First-principles data

Crystal & Symmetry & Theory & Density of states within about 0.2 eV of the Fermi level [states/eV per atom] \\
\hline
WNbGe2Si2 & #99 & SCAN & 0.245 \\